Computed values

amorphous InGaZnO4, O atom (bonded to 1 In, 2 Ga and 1 Zn; 3.96 Å from the defect) at interstitial H (charge -1; as a hydroxyl; nearest metals Zn at 2.4 Å, Zn at 2.4 Å, Zn at 2.5 Å, In at 2.7 Å and Ga at 2.8 Å) by LAK on r2SCAN geometries (remark: such values missed their lab check; a learned potential made the glass; metals trap two of the electrons, and in HSE06 such forms are almost never as stable as charge +1; includes a lasting rearrangement of the glass) -> nuclear quadrupole coupling constant C_Q of ¹⁷O 2.81 MHz